DFT results

crystal	case	theory	remark	Ir 4f7/2 XPS peak position on a Fermi-referenced binding-energy scale calibrated with one measured line [eV]	ΔE$_B$(Ir 4f7/2) relative to the substrate line [eV]	Ir 4f7/2 core-level shift excluding final-state screening, relative to the same line of the substrate [eV]	Ir 4f7/2 core-level shift from the substrate line (final-state part only) [eV]
O-covered Ir(111) (0.25 ML, fcc sites, 2×2)	surface Ir atom (bonded to 9 Ir, and to C of the adsorbate; 1.2 Å below the adsorbate-free surface's top heavy atom) beside intact adsorbed pyrrole, adsorbed at an areal density of 0.98/nm²	r2SCAN ΔSCF on r2SCAN+rVV10 geometries	its lab check passed, but had no case like this; a bond of the surface opens	60.68	-0.13	-0.26	0.13